Relaxed structures from a DFT study of these cases:
- a Se vacancy with added F near the interface of h-BN on monolayer WSe2
- a Se vacancy near the interface of h-BN on monolayer WSe2

They can include metastable forms and reference structures, such as a clean host or a free molecule. Learned potentials proposed many of the starting structures, and made any amorphous part.

A periodic cell (B84FN84Se31W16, net moment 1 μB), relaxed in r2SCAN+rVV10:
216
Lattice="13.1978 0 0 0 11.4296 0 0 0 16.7688" pbc="T T T"
Se 1.191 0.858 1.506
Se 2.889 9.356 1.51
Se 4.533 0.84 1.565
Se 7.842 0.836 1.589
Se 11.132 0.851 1.586
Se 2.945 3.699 1.59
Se 6.193 3.716 1.588
Se 9.498 3.716 1.594
Se 12.808 3.706 1.594
Se 1.261 6.538 1.591
Se 4.559 6.562 1.603
Se 7.851 6.586 1.609
Se 11.149 6.558 1.6
Se 9.494 9.423 1.608
Se 12.79 9.41 1.588
Se 6.212 9.464 1.599
W 2.823 11.276 3.097
W 1.282 2.73 3.234
W 4.587 2.722 3.243
W 1.266 8.456 3.236
W 4.548 8.498 3.241
W 12.799 11.334 3.234
W 6.182 11.377 3.249
W 7.842 2.751 3.252
W 11.152 2.751 3.254
W 2.914 5.593 3.264
W 6.209 5.615 3.269
W 9.499 5.618 3.267
W 12.809 5.607 3.262
W 7.839 8.495 3.278
W 11.148 8.464 3.264
W 9.499 11.333 3.267
F 4.865 1.038 4.554
Se 1.32 0.823 4.874
Se 7.833 0.857 4.924
Se 11.168 0.851 4.921
Se 2.936 3.651 4.914
Se 6.199 3.696 4.923
Se 9.498 3.703 4.92
Se 12.827 3.687 4.907
Se 1.269 6.564 4.922
Se 4.55 6.584 4.916
Se 7.85 6.58 4.934
Se 11.156 6.557 4.93
Se 9.504 9.429 4.935
Se 12.814 9.426 4.903
Se 2.917 9.488 4.878
Se 6.16 9.486 4.923
B 2.629 0.296 8.317
N 4.043 0.568 8.294
B 0.273 1.113 8.338
B 6.872 1.113 8.337
N 1.687 1.386 8.34
B 4.515 1.928 8.316
N 5.929 2.201 8.325
N 12.527 2.201 8.347
B 2.158 2.745 8.339
N 3.573 3.017 8.338
B 6.4 3.561 8.344
B 12.998 3.562 8.348
N 1.215 3.834 8.341
B 4.043 4.378 8.342
N 3.1 5.467 8.337
B 3.572 6.828 8.348
N 2.629 7.915 8.337
B 3.1 9.277 8.323
N 4.514 9.548 8.318
B 0.744 10.093 8.336
B 7.343 10.093 8.346
N 2.157 10.366 8.323
B 4.986 10.909 8.305
N 6.4 11.181 8.32
N 12.998 11.181 8.332
B 9.228 0.296 8.374
N 10.641 0.568 8.381
N 8.286 1.385 8.372
B 11.114 1.928 8.367
B 8.757 2.745 8.366
N 10.171 3.017 8.37
N 7.814 3.834 8.354
B 10.642 4.378 8.36
N 5.457 4.651 8.351
N 12.056 4.651 8.361
B 1.686 5.195 8.351
B 8.285 5.195 8.364
N 9.699 5.467 8.354
B 5.928 6.011 8.373
B 12.527 6.011 8.377
N 0.743 6.282 8.378
N 7.342 6.282 8.386
B 10.171 6.828 8.366
N 4.986 7.1 8.371
N 11.585 7.1 8.383
B 1.215 7.643 8.359
B 7.814 7.643 8.37
N 9.228 7.915 8.361
B 5.457 8.46 8.351
B 12.057 8.46 8.367
N 0.273 8.732 8.359
N 6.872 8.732 8.357
B 9.699 9.277 8.36
N 11.113 9.549 8.356
N 8.756 10.366 8.361
B 11.584 10.909 8.355
N 2.62 0.296 11.606
N 9.219 0.296 11.629
B 4.034 0.569 11.608
B 10.633 0.569 11.628
N 0.264 1.113 11.617
N 6.862 1.113 11.62
B 1.678 1.385 11.611
B 8.277 1.385 11.627
N 4.506 1.929 11.61
N 11.105 1.929 11.629
B 5.92 2.201 11.617
B 12.519 2.201 11.623
N 2.149 2.746 11.613
N 8.748 2.746 11.631
B 3.563 3.018 11.613
B 10.162 3.018 11.632
N 6.391 3.562 11.624
N 12.99 3.562 11.625
B 1.206 3.834 11.62
B 7.805 3.834 11.63
N 4.035 4.379 11.618
N 10.633 4.379 11.634
B 5.449 4.651 11.623
B 12.048 4.651 11.63
N 1.678 5.195 11.622
N 8.277 5.195 11.634
B 3.092 5.467 11.62
B 9.691 5.467 11.635
N 5.92 6.011 11.627
N 12.519 6.011 11.63
B 0.735 6.284 11.625
B 7.334 6.283 11.631
N 3.563 6.828 11.62
N 10.162 6.828 11.636
B 4.977 7.1 11.622
B 11.576 7.1 11.632
N 1.206 7.644 11.621
N 7.805 7.644 11.632
B 2.62 7.916 11.617
B 9.219 7.916 11.634
N 5.449 8.461 11.62
N 12.047 8.461 11.629
B 0.264 8.733 11.622
B 6.862 8.733 11.625
N 3.092 9.277 11.612
N 9.691 9.277 11.632
B 4.506 9.549 11.613
B 11.105 9.549 11.63
N 0.735 10.093 11.616
N 7.334 10.093 11.625
B 2.149 10.366 11.61
B 8.748 10.366 11.629
N 4.977 10.91 11.61
N 11.576 10.91 11.626
B 6.391 11.182 11.618
B 12.99 11.182 11.619
B 2.621 0.289 14.867
B 9.22 0.289 14.889
N 4.035 0.561 14.867
N 10.633 0.561 14.88
B 0.265 1.106 14.888
B 6.864 1.106 14.901
N 1.679 1.378 14.862
N 8.278 1.378 14.888
B 4.507 1.921 14.882
B 11.105 1.921 14.892
N 5.921 2.194 14.902
N 12.52 2.194 14.9
B 2.15 2.738 14.881
B 8.749 2.738 14.9
N 3.565 3.01 14.883
N 10.163 3.01 14.9
B 6.392 3.555 14.905
B 12.991 3.555 14.903
N 1.207 3.827 14.901
N 7.806 3.827 14.914
B 4.035 4.371 14.898
B 10.634 4.371 14.912
N 5.449 4.644 14.899
N 12.048 4.644 14.904
B 1.678 5.188 14.897
B 8.277 5.188 14.912
N 3.092 5.46 14.907
N 9.691 5.46 14.925
B 5.92 6.004 14.889
B 12.519 6.004 14.889
N 0.735 6.276 14.878
N 7.334 6.276 14.891
B 3.564 6.821 14.894
B 10.163 6.821 14.913
N 4.978 7.093 14.882
N 11.577 7.093 14.89
B 1.207 7.636 14.883
B 7.806 7.636 14.902
N 2.621 7.908 14.89
N 9.22 7.909 14.917
B 5.45 8.453 14.892
B 12.049 8.453 14.896
N 0.265 8.725 14.887
N 6.864 8.725 14.899
B 3.092 9.269 14.889
B 9.691 9.27 14.912
N 4.507 9.542 14.896
N 11.105 9.542 14.91
B 0.736 10.085 14.891
B 7.335 10.086 14.908
N 2.149 10.359 14.881
N 8.748 10.359 14.906
B 4.977 10.902 14.892
B 11.576 10.902 14.898
N 6.392 11.175 14.911
N 12.991 11.175 14.901

A periodic cell (B84FN84Se31W16, charge -3), relaxed in r2SCAN+rVV10:
216
Lattice="13.1978 0 0 0 11.4296 0 0 0 16.7688" pbc="T T T"
Se 4.242 0.993 1.411
Se 0.898 1.022 1.527
Se 7.591 1.022 1.522
Se 2.573 9.59 1.546
Se 5.918 9.594 1.548
Se 10.842 1.036 1.604
Se 9.17 3.885 1.611
Se 12.52 3.882 1.613
Se 0.938 6.727 1.574
Se 4.245 6.72 1.61
Se 7.552 6.726 1.574
Se 10.844 6.73 1.616
Se 9.203 9.592 1.6
Se 12.487 9.596 1.596
Se 2.72 3.811 1.742
Se 5.763 3.8 1.749
W 2.59 0.166 3.117
W 5.903 0.175 3.114
W 0.938 8.632 3.24
W 7.551 8.632 3.239
W 4.245 8.672 3.21
W 9.183 0.077 3.254
W 12.502 0.079 3.254
W 0.948 2.867 3.266
W 7.549 2.86 3.262
W 10.843 2.943 3.264
W 2.558 5.84 3.274
W 5.932 5.833 3.276
W 9.177 5.798 3.274
W 12.513 5.797 3.274
W 10.846 8.647 3.265
W 4.226 2.432 3.462
Se 2.631 9.714 4.837
Se 5.859 9.723 4.833
Se 1.018 1.002 4.929
Se 7.463 1.001 4.928
Se 10.842 1.033 4.92
Se 2.613 3.879 4.923
Se 5.872 3.861 4.916
Se 9.172 3.869 4.922
Se 12.516 3.867 4.923
Se 10.843 6.736 4.929
Se 4.244 6.778 4.898
Se 9.182 9.599 4.913
Se 12.508 9.604 4.913
Se 0.944 6.769 4.958
Se 7.546 6.77 4.957
F 4.216 1.605 5.364
B 2.71 0.247 8.308
N 4.121 0.516 8.297
B 0.353 1.063 8.334
B 6.948 1.063 8.306
N 1.766 1.335 8.343
B 4.591 1.878 8.269
N 6.007 2.15 8.301
B 2.239 2.695 8.324
B 8.834 2.695 8.349
N 3.65 2.967 8.325
B 6.475 3.51 8.322
B 4.121 4.325 8.33
N 3.178 5.416 8.348
B 3.65 6.776 8.333
N 2.707 7.865 8.334
B 5.534 8.41 8.322
N 6.95 8.681 8.336
B 3.178 9.227 8.31
N 4.591 9.497 8.309
B 0.823 10.043 8.332
B 7.419 10.044 8.325
N 2.235 10.316 8.335
B 5.062 10.86 8.285
N 6.478 11.131 8.31
N 13.077 11.131 8.346
B 9.306 0.247 8.368
N 10.72 0.517 8.392
N 8.364 1.335 8.363
B 11.192 1.878 8.36
N 12.606 2.15 8.358
N 10.25 2.967 8.365
B 13.078 3.511 8.359
N 1.292 3.783 8.364
N 7.891 3.783 8.357
B 10.72 4.328 8.363
N 5.534 4.601 8.365
N 12.134 4.601 8.393
B 1.764 5.143 8.357
B 8.362 5.143 8.363
N 9.777 5.416 8.368
B 6.006 5.959 8.367
B 12.607 5.96 8.389
N 0.822 6.231 8.4
N 7.42 6.231 8.394
B 10.249 6.777 8.361
N 5.065 7.049 8.362
N 11.664 7.05 8.39
B 1.293 7.592 8.351
B 7.891 7.592 8.352
N 9.306 7.865 8.361
B 12.135 8.41 8.359
N 0.351 8.681 8.355
B 9.776 9.227 8.354
N 11.191 9.498 8.364
N 8.834 10.316 8.371
B 11.663 10.859 8.357
N 2.71 0.243 11.596
N 9.309 0.243 11.617
B 4.124 0.516 11.593
B 10.723 0.516 11.621
N 0.353 1.06 11.615
N 6.952 1.06 11.603
B 1.768 1.332 11.606
B 8.366 1.332 11.613
N 4.595 1.876 11.597
N 11.194 1.876 11.626
B 6.009 2.148 11.602
B 12.608 2.148 11.623
N 2.239 2.693 11.612
N 8.837 2.693 11.622
B 3.653 2.965 11.606
B 10.251 2.965 11.627
N 6.481 3.509 11.614
N 13.08 3.509 11.629
B 1.296 3.781 11.622
B 7.894 3.781 11.62
N 4.124 4.325 11.615
N 10.723 4.325 11.634
B 5.538 4.598 11.615
B 12.137 4.598 11.633
N 1.767 5.142 11.626
N 8.366 5.142 11.628
B 3.181 5.414 11.619
B 9.78 5.414 11.632
N 6.009 5.958 11.62
N 12.608 5.958 11.635
B 0.825 6.23 11.628
B 7.423 6.23 11.623
N 3.653 6.775 11.617
N 10.252 6.775 11.633
B 5.067 7.047 11.614
B 11.666 7.047 11.632
N 1.296 7.591 11.623
N 7.895 7.591 11.622
B 2.71 7.863 11.614
B 9.309 7.863 11.626
N 5.538 8.408 11.608
N 12.137 8.408 11.628
B 0.353 8.68 11.62
B 6.952 8.68 11.611
N 3.181 9.224 11.603
N 9.78 9.224 11.624
B 4.595 9.496 11.599
B 11.194 9.496 11.624
N 0.825 10.04 11.612
N 7.423 10.04 11.608
B 2.239 10.313 11.602
B 8.837 10.313 11.615
N 5.067 10.857 11.592
N 11.666 10.857 11.622
B 6.481 11.129 11.598
B 13.08 11.129 11.616
B 2.719 0.234 14.846
N 4.132 0.505 14.816
N 2.246 10.304 14.848
B 9.317 0.234 14.87
N 10.731 0.505 14.864
B 0.363 1.051 14.898
B 6.96 1.051 14.88
N 1.777 1.323 14.86
N 8.375 1.323 14.857
B 4.603 1.866 14.875
B 11.203 1.866 14.901
N 6.017 2.138 14.88
N 12.616 2.139 14.901
B 2.248 2.683 14.898
B 8.845 2.683 14.898
N 3.662 2.955 14.886
N 10.26 2.955 14.903
B 6.487 3.499 14.906
B 13.088 3.5 14.911
N 1.304 3.771 14.904
N 7.902 3.771 14.899
B 4.132 4.315 14.914
B 10.731 4.316 14.915
N 5.546 4.589 14.893
N 12.144 4.589 14.89
B 1.776 5.132 14.91
B 8.373 5.132 14.907
N 3.189 5.404 14.913
N 9.788 5.405 14.912
B 6.017 5.948 14.891
B 12.617 5.949 14.892
N 0.833 6.22 14.873
N 7.432 6.22 14.871
B 3.662 6.765 14.913
B 10.26 6.765 14.916
N 5.076 7.038 14.883
N 11.675 7.038 14.89
B 1.305 7.58 14.9
B 7.902 7.58 14.898
N 2.718 7.853 14.895
N 9.317 7.854 14.904
B 5.546 8.398 14.892
B 12.146 8.398 14.906
N 0.362 8.67 14.896
N 6.961 8.67 14.883
B 3.188 9.215 14.884
B 9.787 9.215 14.901
N 4.602 9.486 14.867
N 11.201 9.486 14.894
B 0.834 10.031 14.89
B 7.431 10.031 14.886
N 8.845 10.304 14.867
B 5.074 10.847 14.86
B 11.674 10.847 14.893
N 6.488 11.119 14.868
N 13.088 11.119 14.889

A periodic cell (B84FN84Se31W16, charge +1), relaxed in r2SCAN+rVV10:
216
Lattice="13.1978 0 0 0 11.4296 0 0 0 16.7688" pbc="T T T"
Se 4.239 0.569 1.5
Se 0.935 0.545 1.564
Se 7.54 0.545 1.564
Se 10.837 0.556 1.598
Se 2.604 3.438 1.559
Se 5.871 3.44 1.559
Se 9.184 3.42 1.589
Se 12.49 3.423 1.589
Se 0.942 6.287 1.595
Se 4.238 6.293 1.587
Se 7.536 6.287 1.595
Se 10.836 6.278 1.599
Se 9.188 9.137 1.603
Se 12.484 9.134 1.603
Se 2.57 9.152 1.563
Se 5.906 9.151 1.563
W 4.238 2.447 3.186
W 0.97 2.455 3.232
W 7.506 2.456 3.232
W 4.239 8.225 3.234
W 2.615 11.062 3.19
W 5.863 11.06 3.191
W 10.838 2.463 3.255
W 2.596 5.324 3.253
W 5.883 5.327 3.253
W 9.181 5.326 3.26
W 12.495 5.328 3.259
W 0.953 8.195 3.263
W 7.526 8.196 3.263
W 10.837 8.181 3.27
W 9.176 11.044 3.264
W 12.499 11.043 3.264
F 4.238 0.572 4.391
Se 1 0.562 4.901
Se 7.474 0.563 4.902
Se 10.838 0.565 4.926
Se 2.626 3.381 4.897
Se 5.848 3.385 4.895
Se 9.165 3.406 4.909
Se 12.509 3.409 4.909
Se 0.953 6.28 4.924
Se 4.237 6.307 4.908
Se 7.525 6.28 4.924
Se 10.836 6.268 4.93
Se 9.179 9.141 4.931
Se 12.494 9.138 4.931
Se 2.615 9.2 4.903
Se 5.861 9.198 4.904
B 2.715 0.373 8.299
N 4.129 0.644 8.275
B 0.358 1.189 8.336
B 6.957 1.188 8.323
N 1.772 1.462 8.313
N 8.371 1.461 8.338
B 4.601 2.005 8.302
N 6.015 2.276 8.315
N 12.613 2.276 8.349
B 2.244 2.822 8.322
B 8.843 2.822 8.348
N 3.658 3.094 8.313
B 6.486 3.638 8.333
B 13.084 3.638 8.346
N 1.3 3.91 8.332
N 7.899 3.91 8.343
B 4.129 4.454 8.326
N 5.543 4.727 8.326
N 12.142 4.727 8.348
N 3.185 5.542 8.332
B 3.658 6.903 8.339
N 5.072 7.176 8.339
N 2.715 7.991 8.336
B 5.543 8.536 8.334
N 6.957 8.808 8.336
B 3.186 9.353 8.321
N 4.599 9.624 8.309
B 0.829 10.169 8.333
B 7.428 10.169 8.332
N 2.243 10.442 8.309
N 8.842 10.442 8.342
B 5.071 10.985 8.298
N 6.485 11.257 8.31
N 13.084 11.257 8.333
B 9.314 0.373 8.36
N 10.727 0.644 8.383
B 11.199 2.004 8.368
N 10.257 3.093 8.353
B 10.728 4.454 8.353
B 1.771 5.271 8.353
B 8.37 5.271 8.365
N 9.784 5.542 8.354
B 6.015 6.088 8.355
B 12.613 6.088 8.368
N 0.829 6.359 8.381
N 7.428 6.359 8.382
B 10.256 6.903 8.362
N 11.671 7.176 8.36
B 1.3 7.719 8.362
B 7.9 7.719 8.366
N 9.314 7.991 8.36
B 12.142 8.536 8.359
N 0.359 8.808 8.35
B 9.785 9.352 8.357
N 11.198 9.625 8.353
B 11.669 10.986 8.362
N 2.712 0.375 11.602
N 9.311 0.375 11.624
B 4.126 0.648 11.601
B 10.725 0.648 11.626
N 0.355 1.192 11.617
N 6.954 1.192 11.611
B 1.769 1.464 11.609
B 8.368 1.464 11.62
N 4.597 2.008 11.601
N 11.196 2.008 11.627
B 6.011 2.28 11.607
B 12.61 2.28 11.623
N 2.241 2.825 11.61
N 8.84 2.825 11.624
B 3.655 3.097 11.606
B 10.254 3.097 11.628
N 6.483 3.641 11.614
N 13.082 3.641 11.624
B 1.298 3.913 11.618
B 7.897 3.913 11.622
N 4.126 4.457 11.611
N 10.725 4.457 11.632
B 5.54 4.729 11.614
B 12.139 4.73 11.63
N 1.769 5.274 11.62
N 8.368 5.274 11.627
B 3.183 5.546 11.616
B 9.782 5.546 11.631
N 6.011 6.09 11.619
N 12.61 6.09 11.631
B 0.827 6.362 11.625
B 7.426 6.362 11.624
N 3.655 6.907 11.616
N 10.254 6.907 11.633
B 5.069 7.179 11.616
B 11.668 7.179 11.632
N 1.298 7.723 11.622
N 7.897 7.723 11.625
B 2.712 7.995 11.616
B 9.311 7.995 11.63
N 5.54 8.539 11.613
N 12.139 8.539 11.63
B 0.355 8.812 11.624
B 6.954 8.812 11.618
N 3.183 9.356 11.609
N 9.782 9.356 11.63
B 4.597 9.628 11.607
B 11.196 9.628 11.629
N 0.827 10.172 11.617
N 7.425 10.172 11.616
B 2.241 10.444 11.609
B 8.84 10.444 11.623
N 5.069 10.989 11.601
N 11.668 10.989 11.627
B 6.483 11.261 11.608
B 13.082 11.261 11.62
N 4.128 0.644 14.849
B 2.714 0.372 14.873
B 9.313 0.372 14.895
N 10.727 0.643 14.88
B 0.357 1.188 14.897
B 6.957 1.188 14.892
N 1.772 1.46 14.893
N 8.37 1.46 14.904
B 4.6 2.004 14.868
B 11.198 2.004 14.893
N 6.013 2.276 14.889
N 12.613 2.276 14.903
B 2.243 2.821 14.89
B 8.842 2.821 14.904
N 3.658 3.093 14.889
N 10.256 3.092 14.91
B 6.485 3.637 14.895
B 13.083 3.637 14.905
N 1.3 3.909 14.905
N 7.898 3.909 14.908
B 4.128 4.454 14.896
B 10.727 4.453 14.915
N 5.542 4.726 14.901
N 12.141 4.726 14.917
B 1.771 5.27 14.891
B 8.37 5.27 14.897
N 3.185 5.542 14.905
N 9.784 5.542 14.919
B 6.014 6.087 14.888
B 12.613 6.087 14.9
N 0.828 6.358 14.879
N 7.427 6.358 14.877
B 3.657 6.902 14.897
B 10.256 6.902 14.912
N 5.071 7.175 14.899
N 11.67 7.175 14.915
B 1.3 7.718 14.889
B 7.899 7.718 14.89
N 2.714 7.991 14.899
N 9.313 7.99 14.91
B 5.543 8.536 14.893
B 12.141 8.536 14.91
N 0.358 8.807 14.907
N 6.957 8.807 14.899
B 3.185 9.351 14.892
B 9.784 9.351 14.91
N 4.599 9.624 14.894
N 11.198 9.624 14.915
B 0.828 10.168 14.903
B 7.428 10.168 14.901
N 2.243 10.441 14.898
N 8.841 10.441 14.913
B 5.07 10.985 14.873
B 11.669 10.985 14.897
N 6.484 11.256 14.897
N 13.083 11.256 14.908

A periodic cell (B84FN84Se31W16, charge -1), relaxed in r2SCAN+rVV10:
216
Lattice="13.1978 0 0 0 11.4296 0 0 0 16.7688" pbc="T T T"
Se 4.378 0.556 1.399
Se 2.707 3.435 1.515
Se 6.033 3.436 1.519
Se 1.12 0.509 1.624
Se 7.624 0.508 1.626
Se 10.973 0.536 1.627
Se 9.321 3.399 1.588
Se 12.616 3.403 1.586
Se 1.073 6.281 1.58
Se 4.372 6.292 1.564
Se 7.676 6.282 1.582
Se 10.97 6.271 1.606
Se 9.324 9.134 1.615
Se 12.616 9.13 1.616
Se 2.717 9.194 1.634
Se 6.026 9.189 1.634
W 4.367 2.393 3.072
W 1.1 2.461 3.223
W 7.641 2.459 3.226
W 2.736 5.315 3.223
W 6.012 5.318 3.222
W 4.371 8.176 3.249
W 10.972 2.456 3.265
W 9.309 5.307 3.254
W 12.635 5.31 3.253
W 1.059 8.163 3.267
W 7.689 8.164 3.268
W 10.969 8.174 3.28
W 9.313 11.015 3.292
W 12.634 11.014 3.29
W 2.911 11.143 3.263
W 5.838 11.135 3.267
Se 2.801 3.332 4.849
Se 5.937 3.336 4.846
F 4.383 0.055 4.896
Se 1.173 0.568 4.911
Se 7.571 0.567 4.913
Se 10.975 0.559 4.942
Se 9.289 3.396 4.908
Se 12.65 3.4 4.908
Se 1.101 6.241 4.919
Se 7.648 6.243 4.919
Se 10.97 6.246 4.92
Se 4.372 6.261 4.9
Se 12.63 9.115 4.949
Se 2.741 9.168 4.893
Se 6.003 9.162 4.895
Se 9.312 9.119 4.952
B 2.683 0.379 8.305
N 4.096 0.651 8.296
B 0.327 1.195 8.339
B 6.924 1.194 8.321
N 1.74 1.468 8.328
B 4.568 2.01 8.303
N 5.982 2.283 8.317
B 2.212 2.828 8.321
N 3.626 3.1 8.321
B 6.453 3.643 8.322
B 13.052 3.644 8.345
N 1.268 3.917 8.335
N 7.867 3.917 8.342
B 4.096 4.46 8.319
N 5.51 4.733 8.325
B 1.739 5.277 8.347
N 3.153 5.549 8.331
B 5.982 6.094 8.349
B 3.625 6.91 8.333
N 5.039 7.183 8.342
N 2.682 7.997 8.343
B 5.51 8.543 8.33
B 3.154 9.359 8.316
N 4.567 9.631 8.312
B 0.798 10.176 8.34
B 7.395 10.176 8.336
N 2.211 10.448 8.321
B 5.038 10.992 8.294
N 6.453 11.263 8.317
N 13.051 11.264 8.345
B 9.281 0.379 8.368
N 10.695 0.651 8.4
N 8.339 1.468 8.352
B 11.167 2.011 8.375
N 12.581 2.283 8.36
B 8.81 2.828 8.35
N 10.225 3.1 8.368
B 10.695 4.461 8.355
N 12.109 4.734 8.356
B 8.337 5.277 8.36
N 9.752 5.549 8.358
B 12.581 6.094 8.37
N 0.796 6.366 8.388
N 7.395 6.366 8.386
B 10.224 6.91 8.365
N 11.638 7.183 8.373
B 1.269 7.726 8.367
B 7.867 7.726 8.371
N 9.281 7.998 8.375
B 12.11 8.543 8.368
N 0.327 8.815 8.371
N 6.925 8.814 8.352
B 9.752 9.359 8.362
N 11.166 9.632 8.367
N 8.81 10.448 8.356
B 11.637 10.993 8.368
N 2.673 0.382 11.595
N 9.272 0.382 11.626
B 4.087 0.654 11.591
B 10.686 0.654 11.628
N 0.316 1.198 11.615
N 6.915 1.198 11.604
B 1.73 1.47 11.602
B 8.329 1.47 11.616
N 4.558 2.015 11.589
N 11.157 2.015 11.628
B 5.972 2.287 11.597
B 12.571 2.287 11.621
N 2.201 2.831 11.6
N 8.8 2.831 11.621
B 3.616 3.103 11.594
B 10.214 3.103 11.627
N 6.444 3.648 11.604
N 13.043 3.647 11.621
B 1.259 3.92 11.611
B 7.858 3.92 11.615
N 4.087 4.464 11.6
N 10.686 4.464 11.63
B 5.501 4.736 11.604
B 12.1 4.736 11.627
N 1.73 5.28 11.614
N 8.329 5.28 11.623
B 3.144 5.553 11.607
B 9.743 5.552 11.63
N 5.972 6.097 11.611
N 12.571 6.097 11.63
B 0.788 6.369 11.622
B 7.386 6.369 11.618
N 3.616 6.913 11.609
N 10.214 6.913 11.634
B 5.03 7.185 11.608
B 11.629 7.185 11.633
N 1.259 7.73 11.62
N 7.858 7.73 11.623
B 2.673 8.002 11.611
B 9.272 8.002 11.63
N 5.501 8.546 11.607
N 12.1 8.546 11.633
B 0.316 8.818 11.624
B 6.915 8.818 11.614
N 3.144 9.362 11.604
N 9.743 9.362 11.633
B 4.558 9.635 11.6
B 11.157 9.634 11.633
N 0.787 10.179 11.617
N 7.386 10.179 11.614
B 2.202 10.451 11.604
B 8.8 10.451 11.624
N 5.03 10.995 11.593
N 11.629 10.995 11.631
B 6.443 11.267 11.602
B 13.043 11.267 11.621
N 4.084 0.652 14.803
B 4.556 2.011 14.833
N 3.614 3.101 14.847
B 2.671 0.38 14.851
B 9.269 0.38 14.898
N 10.683 0.652 14.88
B 0.315 1.196 14.895
B 6.913 1.196 14.88
N 1.728 1.469 14.868
N 8.327 1.469 14.891
B 11.155 2.012 14.89
N 5.97 2.284 14.856
N 12.569 2.284 14.892
B 2.2 2.829 14.869
B 8.798 2.829 14.896
N 10.213 3.101 14.892
B 6.441 3.645 14.879
B 13.04 3.645 14.897
N 1.256 3.918 14.881
N 7.855 3.917 14.891
B 4.085 4.461 14.874
B 10.684 4.461 14.908
N 5.498 4.734 14.874
N 12.098 4.734 14.903
B 1.727 5.278 14.879
B 8.326 5.278 14.892
N 3.141 5.55 14.884
N 9.74 5.55 14.91
B 5.97 6.095 14.874
B 12.569 6.095 14.893
N 0.785 6.367 14.863
N 7.384 6.367 14.862
B 3.614 6.911 14.889
B 10.212 6.911 14.913
N 5.028 7.184 14.879
N 11.627 7.184 14.905
B 1.257 7.727 14.884
B 7.855 7.727 14.886
N 2.671 7.999 14.888
N 9.269 7.998 14.905
B 5.499 8.544 14.885
B 12.098 8.544 14.911
N 0.315 8.816 14.897
N 6.914 8.816 14.885
B 3.142 9.36 14.886
B 9.74 9.36 14.917
N 4.556 9.633 14.875
N 11.154 9.632 14.918
B 0.786 10.177 14.902
B 7.384 10.176 14.898
N 2.2 10.449 14.881
N 8.798 10.449 14.909
B 5.026 10.993 14.853
B 11.626 10.993 14.907
N 6.44 11.265 14.877
N 13.04 11.265 14.907
